{"compound": "Ba5Si3", "space_group": "P4/ncc", "system": "La(Ba) (13-fold site), 1 out of 20", "method": "DFT-PBE", "substitution energy [eV]": -0.08}
{"compound": "sulvanite-type Cu3S4Ta", "space_group": "P-43m", "system": "As(S), 1 out of 16", "method": "DFT-PBE", "substitution energy [eV]": 1.93}
{"compound": "B4MoNb", "space_group": "P6/mmm", "system": "Hf(Nb), 1 out of 4", "method": "vdW-DF-C09", "remark": "doubtful: it includes the strain energy of another functional's geometry", "substitution energy [eV]": -0.91}
{"compound": "γ-Ge3N4", "system": "In(Ge) (4-fold site), 1 out of 12", "method": "DFT-r2SCAN", "remark": "doubtful: it includes the strain energy of another functional's geometry", "substitution energy [eV]": 2.09}